When ordered PtGe0.5Si0.5 (space group #11) (+0.5% biaxial strain in the (001) plane) is calculated with DFT (LDA), the electronic DOS in a window of about ±0.2 eV centered on the Fermi energy is 0.251 states/eV per atom.

We ran WC on ordered Hg0.5Zn0.5Al3 (space group #123) (+2.4% biaxial strain in the (110) plane, other dimensions held) and found that its electronic DOS in a window of about ±0.2 eV centered on the Fermi energy is 0.380 states/eV per atom.